{"compound": "Si(100)-(2×1), with one H on each dimer atom", "system": "reaction SiH2I2 → SiH2I* + I* (opening one of the surface's Si-Si bonds), 1.18 nm² cell", "method": "ωB97M-V//r2SCAN+rVV10", "remark": "not checked against measurements", "reaction energy to the adsorbed products, relative to the separated reactants [eV]": -0.46}
{"compound": "clean (111) facet of Cu", "system": "reaction Ru(EtCp)2 → C14H17Ru* + H* (by C-H scission; Ru(EtCp)2 = bis(ethylcyclopentadienyl)ruthenium) at a full inhibitor layer of aniline (bound by aniline → C6H6N* + ½ H2; 5.4 per nm²), less one molecule per cell,, 1.48 nm² cell", "method": "optB88-vdW//r2SCAN+rVV10", "remark": "not checked against measurements", "ETS − E(separated reactants) [eV]": 1.62, "barrier height measured from the adsorbed state [eV]": 2.52, "increase in TS energy caused by the inhibitor, relative to the uninhibited surface, each at its best site [eV]": 1.45, "reaction energy to the adsorbed products, relative to the separated reactants [eV]": 1.24}
{"compound": "reaction Mo((CH3)3CN)2Cl2(g) + 1/2 N2H4(g) → Mo(s) + 2 CH3C(CH2)CH3(g) + H2(g) + 3/2 N2(g) + 2 HCl(g)", "method": "rev-vdW-DF2", "remark": "this method missed its lab check, putting depositions too far uphill", "ΔEel for the reaction [eV]": 2.84, "ΔrG at 200 °C, pi = 1 bar for every gas [eV]": -1.26, "ΔrG at 300 °C, pi = 1 bar for every gas [eV]": -1.98, "ΔrG at 400 °C, pi = 1 bar for every gas [eV]": -2.70}
{"compound": "S substituting for Al at the Σ5 (210)[001] symmetric tilt grain boundary in RuAl with the CsCl structure", "system": "substituting on the most compressed Al site, one solute atom per 1.19 nm²", "method": "r²SCAN", "remark": "not checked against measurements", "bulk-to-segregation-site energy difference for the solute, substitutional in bulk RuAl as reference (negative = exothermic segregation) [eV]": -1.03}
{"compound": "clean (110) facet of W", "system": "reaction [CH3O3S]* + Hf(NMe2)4 → NMe2* + [CH3O3S]Hf(NMe2)3* (Hf(NMe2)4 = tetrakis(dimethylamido)hafnium) at a full inhibitor layer of methanesulfonic acid (bound by MeSO3H → CH3SO3* + ½ H2; 6.1 per nm²), 1.48 nm² cell", "method": "optB88-vdW//r2SCAN+rVV10", "remark": "not checked against measurements; an inhibitor lifts off the surface, over an unknown barrier; from a constrained structure, not a true saddle; includes a rearrangement of the surface", "ETS − E(separated reactants) [eV]": 5.98, "barrier height measured from the adsorbed state [eV]": 6.94}
{"compound": "gaseous FeBr2(CO)2", "system": "name: dibromodicarbonyliron", "method": "B2GP-PLYP-D3(BJ)//ωB97X-D3(BJ)", "remark": "not checked against measurements; a ground state's spin is unsure", "adiabatic ionization potential [eV]": 8.78}
{"compound": "gas-phase dissociation ZrMeF2 → ZrF2 + CH3", "method": "PBE0-D3(BJ)//ωB97X-D3(BJ)", "remark": "not checked against measurements; a ground state's spin is unsure", "BDE(0 K) [eV]": 3.15}
{"compound": "polar orthorhombic (Pca21) HfO2 with Ca on 6.25% of the cation sites and compensating vacancies on 3.12% of the O sites", "system": "(001) film at 0% biaxial strain, one quasi-random Hf30Ca2O62 cell", "method": "LDA", "remark": "not checked against measurements", "computed band gap (counting any defect levels) [eV]": 3.55}
{"compound": "InGaZnO4 (amorphous, low density, 4.75 g/cm³)", "system": "O atom (bonded to 1 In, 1 Ga and 1 Zn; 2.63 Å from the defect) at an O vacancy holding two H (charge +2; as one H on metal and a hydroxyl; the missing O was bonded to 2 In and 1 Ga; nearest metals Ga at 1.7 Å, In at 2.0 Å, In at 2.3 Å, In at 3.6 Å and Zn at 4.6 Å)", "method": "HSE06 on r2SCAN geometries", "remark": "such values missed their lab check; a learned potential made the glass", "oxygen-17 quadrupolar coupling C_Q [MHz]": -3.83}
{"compound": "an O vacancy in amorphous Ga2O3", "system": "mean over samples, Fermi level at the conduction band minimum, against ½O2", "method": "HISS", "remark": "a learned potential made the glass; not checked against measurements", "formation energy E^f[X^q] of the lowest-energy site, q = +2 [eV]": 4.39, "formation energy E^f[X^q] of the lowest-energy site, q = 0 [eV]": 3.18}
{"compound": "β-trisilicon tetranitride", "system": "silicon vacancy defect paired with a carbon atom occupying a silicon lattice site (Vac_Si–C_Si), charge -4, C1 symmetry, local vibrational mode: the highest of 2 found about its light atoms, mainly a stretch of N-C", "method": "PBEsol at r2SCAN's lattice", "remark": "the structure may be metastable in r2SCAN; further local modes may be missing", "harmonic frequency ω [cm^-1]": 1677}
{"compound": "monoclinic HfO2(010) sandwiched between TiN(001) electrodes with an excess of 3.7 O atoms/nm²", "system": "Hf atom (bonded to 5 O at 1.99 to 2.19 Å and 1 F at 2.02 Å; bonded to the added F; 3.6 Å into the monoclinic HfO2(010) from the electrode's outer plane) at interstitial F (2.6 Å into the monoclinic HfO2(010) from the electrode's outer plane) in a stack", "method": "r2SCAN ΔSCF", "remark": "atoms' shifts narrowly missed their lab check; one small model of the interface; includes a wider rearrangement of the stack; the shift's zero is unsure by a few tenths of an eV; the frozen core made Hf's shifts 21% too large in test molecules", "ΔBE(Hf 4f) vs. the defect-free m-HfO2(010) mean at 3–5.5 Å from the metal [eV]": -0.43}
{"compound": "the CsCl-type NiAl(110) / 3.4 N atoms per nm² / CsCl-type NiAl(110) junction", "system": "listed from the bottom up, close-packed rows parallel", "method": "LAK + Landauer transport", "remark": "the same calculation in r2SCAN missed its lab check on sharp joins of pure metals; an idealized interface", "AR [fΩ m²]": 0.713, "R̄ [%]": 42.2, "Landauer G/A [×10¹⁵ S/m²]": 0.5920}
{"compound": "m-hafnium(IV) oxide", "system": "carbon interstitial (C_i), net spin 0 μB at charge 0 and 1 μB at charge -1, in a metastable form at charge 0", "method": "HISS", "remark": "a lower electronic state was found; one charge is never the lowest (negative U); the host also self-traps holes; such barriers missed their lab check, and real ones can be far lower", "nonradiative hole capture barrier in the Marcus approximation, charge state -1 before capture [eV]": 1.22}
{"compound": "alpha-quartz silicon(IV) oxide", "system": "native oxygen interstitial paired with a native oxygen interstitial (O_i–O_i), in its lowest form at each charge", "method": "HSEsol", "remark": "the supercell may bias an open shell's anisotropy; depends on the cell's size; not checked against measurements", "dE_f/dε for biaxial strain in the (001) plane, tension positive, q = 0 [meV/%]": -173, "strain derivative of the defect formation energy for uniaxial stress along [100] (tensile strain positive), charge state 0, minimum over defect orientations [meV/%]": -109, "strain derivative of the defect formation energy for uniaxial stress along [100] (tensile strain positive), charge state 0, maximum over defect orientations [meV/%]": -40}
{"compound": "θ-aluminum(III) oxide", "system": "fluorine atom occupying an oxygen lattice site (F_O), charge 0, spin 1/2, on the O site with 3 Al at a mean 1.79 Å, about Cs symmetry, nucleus: O with 3 Al at 1.76 to 1.87 Å, 3.05 Å from the atom with the most spin", "method": "DD-PBE0 on HSE06 geometries", "remark": "this charge is never the stable one", "a_iso(¹⁷O) [MHz]": -29.4, "¹⁷O dipolar hyperfine coupling T (A∥ = a_iso + 2T) [MHz]": -3.59, "electric quadrupole interaction constant eQV_zz/h of O-17 [MHz]": 3.26, "net spin within the atom's Voronoi cell [electrons]": 0.041}